Computed values

gas-phase dissociative ionization e⁻ + SiF(OMe)3 → Si(OMe)3 + F⁺ + 2 e⁻ by CCSD(T)//ωB97X-D3(BJ) (remark: not checked against measurements) => Eth (thermochemical, 0 K) 24.44 eV
electron ionization of gaseous Fe(CO)3(PH3) with neutral loss of Fe(CO)2(PH3) to leave CO⁺ and 2 free electrons by CCSD(T)//ωB97X-D3(BJ) (remark: not checked against measurements; some of this molecule's thresholds have a large triples correction; a ground state's spin is unsure; spin-contaminated) => Eth (thermochemical, 0 K) 15.65 eV
gas-phase dissociative ionization e⁻ + Y(NH2)(OEt)2 → Y(NH2)(OEt) + OEt⁺ (rearranged) + 2 e⁻ by PBE0-D3(BJ)//ωB97X-D3(BJ) (remark: not checked against measurements) => Eth (thermochemical, 0 K) 10.96 eV
the gas-phase dissociative ionization e⁻ + CrO2H(NMe2) → CrO2(NMe2) + H⁺ + 2 e⁻ by r²SCAN-D4//ωB97X-D3(BJ) (remark: not checked against measurements; the double hybrid and the other functionals disagree) => Eth (thermochemical, 0 K) 16.10 eV
gas-phase EI fragmentation pathway GeF4(OH2) + e⁻ → GeF3(OH2) + F⁺ + 2e⁻ by CCSD(T)//ωB97X-D3(BJ) (remark: not checked against measurements) => Eth (thermochemical, 0 K) 22.70 eV
gas-phase dissociative electron attachment e⁻ + GaMe2(NEtMe) → GaMe(NEtMe) + CH3⁻ by CCSD(T)//ωB97X-D3(BJ) (remark: not checked against measurements) => Eth (thermochemical, 0 K) 3.27 eV
gas-phase dissociative electron attachment e⁻ + Ga(NH2)(NHtBu)2 → Ga(NH2)(NHtBu)⁻ + NHtBu by ωB97M-V//ωB97X-D3(BJ) (remark: not checked against measurements) => Eth (thermochemical, 0 K) 1.99 eV
the gas-phase dissociative ionization e⁻ + CoCp(NH3) → CoCp + NH3⁺ + 2 e⁻ by CCSD(T)//ωB97X-D3(BJ) (remark: not checked against measurements; some of this molecule's thresholds have a large triples correction) => Eth (thermochemical, 0 K) 11.55 eV
the gas-phase dissociative electron attachment e⁻ + Fe(dmbd)(CO)3 → Fe(dmbd)(CO)2⁻ + CO, dmbd: 2,3-dimethylbutadiene by r²SCAN-D4//ωB97X-D3(BJ) (remark: not checked against measurements; the double hybrid and the other functionals disagree) => Eth (thermochemical, 0 K) 0.36 eV
gas-phase dissociative ionization e⁻ + WO2(NMe2) → WO2 + NMe2⁺ (rearranged) + 2 e⁻ by B2GP-PLYP-D3(BJ)//ωB97X-D3(BJ) (remark: not checked against measurements) => Eth (thermochemical, 0 K) 10.17 eV
dissociative electron attachment to gas-phase HfCl4(C2H4) yielding Cl⁻ and HfCl3(C2H4) by CCSD(T)//ωB97X-D3(BJ) (remark: not checked against measurements) => Eth (thermochemical, 0 K) 0.69 eV
the gas-phase ion-pair formation e⁻ + BCl2(OPh) → BCl2⁺ + OPh⁻ + e⁻ by CCSD(T)//ωB97X-D3(BJ) (remark: not checked against measurements) => Eth (thermochemical, 0 K) 10.07 eV
gas-phase ion-pair formation e⁻ + LaCl2(NEt2) → LaCl2⁻ + NEt2⁺ (rearranged) + e⁻ by B2GP-PLYP-D3(BJ)//ωB97X-D3(BJ) (remark: not checked against measurements) => Eth (thermochemical, 0 K) 7.57 eV
the gas-phase dissociative electron attachment e⁻ + CoH(iPr-amd) → Co(iPr-amd)⁻ + H, iPr-amd: N,N'-diisopropylacetamidinato by ωB97M-V//ωB97X-D3(BJ) (remark: not checked against measurements; a ground state's spin is unsure) => Eth (thermochemical, 0 K) 2.69 eV
gas-phase dissociative ionization e⁻ + LaCl2(NHtBu) → LaCl(NHtBu)⁺ + Cl + 2 e⁻ by PBE0-D3(BJ)//ωB97X-D3(BJ) (remark: not checked against measurements) => Eth (thermochemical, 0 K) 10.34 eV
the gas-phase dissociative electron attachment e⁻ + Ge(OMe)4 → Ge(OMe)3 + OCH3⁻ by CCSD(T)//ωB97X-D3(BJ) (remark: not checked against measurements) => Eth (thermochemical, 0 K) 2.53 eV
gas-phase dissociative electron attachment e⁻ + V(tBu)Cl3 → V(tBu)Cl2⁻ (rearranged) + Cl by PBE0-D3(BJ)//ωB97X-D3(BJ) (remark: not checked against measurements) => Eth (thermochemical, 0 K) 1.48 eV
gas-phase dissociative ionization e⁻ + Fe(chd)(CO)3 → Fe(CO)3⁺ + chd + 2 e⁻, chd: 1,3-cyclohexadiene by r²SCAN-D4//ωB97X-D3(BJ) (remark: not checked against measurements) => Eth (thermochemical, 0 K) 10.58 eV
the gas-phase dissociative ionization e⁻ + MoF5(NiPr2) → MoF5 + NiPr2⁺ (rearranged) + 2 e⁻ by B2GP-PLYP-D3(BJ)//ωB97X-D3(BJ) (remark: not checked against measurements) => Eth (thermochemical, 0 K) 6.98 eV
gas-phase dissociative ionization e⁻ + RuH(iPr-amd)(CO)2 → RuH(CO)2 + iPr-amd⁺ (rearranged) + 2 e⁻, iPr-amd: N,N'-diisopropylacetamidinato by r²SCAN-D4//ωB97X-D3(BJ) (remark: not checked against measurements) => Eth (thermochemical, 0 K) 9.92 eV
gas-phase ion-pair formation e⁻ + Co(EtCp)F → Co(EtCp)⁺ + F⁻ + e⁻ by B2GP-PLYP-D3(BJ)//ωB97X-D3(BJ) (remark: not checked against measurements) => Eth (thermochemical, 0 K) 8.58 eV
gas-phase ion-pair formation e⁻ + NbF5(NCMe) → NbF5⁻ + MeCN⁺ + e⁻, NCMe: acetonitrile by r²SCAN-D4//ωB97X-D3(BJ) (remark: not checked against measurements) => Eth (thermochemical, 0 K) 10.98 eV
gas-phase dissociative electron attachment e⁻ + P(NEtMe)2(OH) → P(NEtMe)2⁻ + OH by B2GP-PLYP-D3(BJ)//ωB97X-D3(BJ) (remark: not checked against measurements) => Eth (thermochemical, 0 K) 3.58 eV
gas-phase dissociative ionization e⁻ + B(iPr)3 → B(iPr)2 + iPr⁺ + 2 e⁻ by ωB97M-V//ωB97X-D3(BJ) (remark: not checked against measurements) => Eth (thermochemical, 0 K) 11.40 eV
gas-phase dissociative ionization e⁻ + AsMe2(OSiMe3) → AsMe(OSiMe3) + CH3⁺ + 2 e⁻ by ωB97M-V//ωB97X-D3(BJ) (remark: not checked against measurements) => Eth (thermochemical, 0 K) 12.46 eV
gas-phase dissociative ionization e⁻ + Sc(NH2)(NEtMe)2 → Sc(NH2)(NEtMe)⁺ (rearranged) + NEtMe + 2 e⁻ by PBE0-D3(BJ)//ωB97X-D3(BJ) (remark: not checked against measurements) => Eth (thermochemical, 0 K) 8.81 eV
gas-phase dissociative ionization e⁻ + Al(OH)(Me-amd)2 → Al(OH)(Me-amd) + Me-amd⁺ (rearranged) + 2 e⁻, Me-amd: N,N'-dimethylacetamidinato by B2GP-PLYP-D3(BJ)//ωB97X-D3(BJ) (remark: not checked against measurements) => Eth (thermochemical, 0 K) 12.95 eV
gas-phase dissociative electron attachment e⁻ + SbH2(OSiMe3) → SbH(OSiMe3)⁻ + H by PBE0-D3(BJ)//ωB97X-D3(BJ) (remark: not checked against measurements) => Eth (thermochemical, 0 K) 1.33 eV
gas-phase dissociative ionization e⁻ + CrO2(NEtMe)2 → CrO(NEtMe)2⁺ + O + 2 e⁻ by ωB97M-V//ωB97X-D3(BJ) (remark: not checked against measurements; the double hybrid and the other functionals disagree; spin-contaminated) => Eth (thermochemical, 0 K) 11.62 eV
the gas-phase dissociative electron attachment e⁻ + As(NEt2)2(OH) → As(NEt2)(OH) + NEt2⁻ by B2GP-PLYP-D3(BJ)//ωB97X-D3(BJ) (remark: not checked against measurements) => Eth (thermochemical, 0 K) 1.85 eV
the gas-phase dissociative ionization e⁻ + AsMe2(NHtBu) → AsMe(NHtBu)⁺ + CH3 + 2 e⁻ by r²SCAN-D4//ωB97X-D3(BJ) (remark: not checked against measurements) => Eth (thermochemical, 0 K) 8.69 eV
gas-phase dissociative electron attachment e⁻ + Te(NH2)(NHtBu) → Te(NH2)⁻ + NHtBu by PBE0-D3(BJ)//ωB97X-D3(BJ) (remark: not checked against measurements) => Eth (thermochemical, 0 K) 0.57 eV